Formula & Symmetry & Case & Theory & Work function [eV] \\
\hline
NbAu$_2$(001) slab & Cmcm & 7.2 Å film & HSE06 hybrid DFT & 4.9 \\
CaNi2In2 & C2/m & (010) surface, 8.0 Å film & rev-vdW-DF2 & 4.0 \\